| Formula | Case | Functional | Remark | Mean adsorption energy per O atom (O taken from gaseous H2O minus H2, negative if exothermic) [eV] |
|---|---|---|---|---|
| chemisorbed atomic O layer on the Pd(111) surface | θ_O = 15.1 atoms/nm² | rev-vdW-DF2 | this method missed its lab check on pure metals; metastable, as a structure with a displaced host atom lies over 1 eV lower | 2.00 |